DFT results

rhombohedral Ga$_{2}$(SeO$_{4}$)$_{3}$ (R-3, #148), at 300 K | r2SCAN | third- to second-order force ratio F$_{3}$/F$_{2}$ in percent at classical thermal displacements: 15 | four-phonon scattering as a percentage of all scattering of heat-carrying phonons: 29 | percentage of κ$_{lat}$ carried by phonon coherences: 36
orthorhombic CsIn$_{7}$S$_{9}$ (Pmmn, #59), at 300 K | r²SCAN+rVV10 | third- to second-order force ratio F$_{3}$/F$_{2}$ in percent at classical thermal displacements: 20 | four-phonon scattering as a percentage of all scattering of heat-carrying phonons: 16 | percentage of κ$_{lat}$ carried by phonon coherences: 15
kalininite (ZnCr$_{2}$S$_{4}$), at 300 K | r2SCAN | third- to second-order force ratio F$_{3}$/F$_{2}$ in percent at classical thermal displacements: 16 | four-phonon scattering as a percentage of all scattering of heat-carrying phonons: 5 | percentage of κ$_{lat}$ carried by phonon coherences: 1
monoclinic CoCr$_{2}$Se$_{4}$ (C2/m, #12), at 300 K | r2SCAN | third- to second-order force ratio F$_{3}$/F$_{2}$ in percent at classical thermal displacements: 18 | four-phonon scattering as a percentage of all scattering of heat-carrying phonons: 11 | percentage of κ$_{lat}$ carried by phonon coherences: 5